Simulation summary

PBEsol on HSE06 geometries predicts that C on O's site next to Si on Hf's site in monoclinic HfO2 (P21/c) (charge -1, spin 1/2, on the O site with 4 Hf at a mean 2.20 Å, about C1 symmetry, nucleus: Hf with 6 O at 2.05 to 2.30 Å and 1 C at 2.51 Å, 2.51 Å from the atom with the most spin) (remark: this charge is never the stable one; the isotropic part lacks core polarization) has an isotropic component of the ¹⁷⁷Hf hyperfine tensor of 18.1 MHz and a ¹⁷⁷Hf anisotropic hyperfine parameter b (A∥ = a + 2b) of 2.49 MHz.